AlAu₄ (space group P2₁3), after r2SCAN structural relaxation | PBEsol + Boltzmann transport with a constant mean free path (remark: the same calculation in r2SCAN missed its lab check; the mean Hall coefficient's sign depends on the scattering that is assumed) | ordinary low-field Hall coefficient RH at 295 K (negative for electrons) 1.09 ×10⁻¹⁰ m³/C
an isolated pair of neutral S and Zr atoms, lowest electronic state found, relative to the separate atoms | scalar-relativistic PBE0 (remark: not checked against measurements) | energy relative to the separated atoms at R = 1.8 Å -2.785 eV | energy relative to the separated atoms at R = 2 Å -5.302 eV